Simulation summary

WC run on (100) Ru2Co2NiSi10 surface [C2/m, monoclinic], 9.1 Å thick (remark: doubtful: it includes the strain energy of another functional's geometry) finished: surface energy per unit area = 2.13 J m⁻²
PBEsol run on (11-20) CaHg2 surface [P6/mmm, hexagonal], 7.3 Å thick finished: surface energy per unit area = 0.84 J m⁻²
HSE06 run on (110) RuCoCu2 surface [P4/mmm, tetragonal], 5.3 Å thick (remark: doubtful: it includes the strain energy of another functional's geometry) finished: surface energy per unit area = 1.68 J m⁻²
SevenNet-l3i5 (machine-learned potential) run on (001) Ta6Mo surface [I4/mmm, tetragonal], 11.5 Å thick finished: surface energy per unit area = 2.35 J m⁻²
PET-OMat-S (machine-learned potential) run on (11-20) TaMoN2 surface [P-3m1, trigonal], 8.6 Å thick finished: surface energy per unit area = 2.15 J m⁻²
r²SCAN run on (10-10) Mg4Au3In surface [R-3m, rhombohedral], 5.4 Å thick (remark: doubtful: the cells may differ in a second way, such as a distortion that only some of them made, so their differences needn't come from the stated change) finished: surface energy per unit area = 0.78 J m⁻²
PBEsol run on halite (sodium chloride), (001) slab, 14.0 Å thick finished: surface energy per unit area = 0.17 J m⁻² [experiment: surface energy 0.3 J/m² ((001) face, extrapolated to 0 K, cleavage or contact angle)]
HSEsol run on ZrPtGe [Pnma], (001) surface, 3.8 Å film (remark: doubtful: it includes the strain energy of another functional's geometry) finished: surface energy per unit area = 2.30 J m⁻²